Task: estimate the LDA result for WSSe bilayer in the midpoint stacking of AbA BcB and AbA CaC, layers Se-W-S (lower) and S-W-Se (upper) counted from the bottom (under -4% biaxial strain, stacking listed bottom to top, anions in uppercase) (remark: not checked against measurements).
Answer: energy relative to AbA BcB stacking 16.38 meV per unit cell and interlayer spacing between the facing atomic planes 3.101 Å